DFT results

With r2SCAN, we obtain for a neutral vacancy on the Ga sublattice (site 1 of 3) in tetragonal Y2Pd3Ga4Al (P-4m2) (supercell size: 30 atoms) a density of states within about 0.4 eV of the Fermi level of 0.441 states/eV per atom.
Calculations on O substituting for Cl (site 1 of 2) in Bi2STeCl2 (P3m1) (1 in 8) with r2SCAN (remark: doubtful: the moment doesn't fit the electron count, so bands are partly filled on this k-mesh) yield a net spin moment of the cell of 0.778 μB and a largest spin moment on one atom of 0.305 μB.
Calculations on trigonal ordered Hf0.5Zr0.5S0.5Se1.5 (P3m1) with r2SCAN+D3(BJ) yield a calculated widest gap near the Fermi level of 0.633 eV and a calculated gap between filled and empty levels of 0.633 eV.
With PBEsol, we obtain for rhombohedral Ba3As (R-3m) a density of states within about 0.2 eV of the Fermi level of 1.240 states/eV per atom, a mean Fermi velocity of 1.924 10⁵ m/s, an elastic constant C11 of 28.31 GPa, an elastic constant C12 of 10.21 GPa, an elastic constant C13 of 7.16 GPa and an elastic constant C33 of 24.71 GPa.
With r2SCAN-L, we obtain for Cd3S2Te (P63mc) (remark: doubtful: it includes the strain energy of another functional's geometry) a formation energy of -0.66 eV/atom.
Calculations on tetragonal Y5Au4Al(101) (P4/mmm) (film thickness 13.9 Å) with r2SCAN+SOC (remark: doubtful: it includes the strain energy of another functional's geometry) yield a surface energy of 1.40 J/m2.
Calculations on tetragonal Ca2ZnCu11Ge4 (I4/mmm) with PET-OMat-S (machine-learned potential) yield a bulk modulus of 92 GPa.
With PBEsol+D3(BJ), we obtain for a slab cut parallel to the (001) plane of AuCuIn (ca. 14 Å thick, in the ordered crystal's own setting, outermost In sites occupied by Sn) (remark: doubtful) a density of states within about 0.2 eV of the Fermi level of 0.380 states/eV per atom.
Calculations on a Ga-for-In substitution in tetragonal Au6In (P4/mmm) (1/4 substitution) with PBEsol yield a substitution energy of 0.08 eV.
Calculations on a sheet of ZrTiI4 with PBEsol yield an electron affinity of 3.82 eV.
Calculations on orthorhombic Sr2Ni3(100) (Immm) (film thickness 4.2 Å) with HISS yield a work function of 2.72 eV.
With r2SCAN, we obtain for rhombohedral PtNi2Si3(11-20) (R3m) (film thickness 5.6 Å) (remark: doubtful: the cells may differ in a second way, such as a distortion that only some of them made, so their differences needn't come from the stated change) a distance between the film's outermost nuclei of 3.782 Å.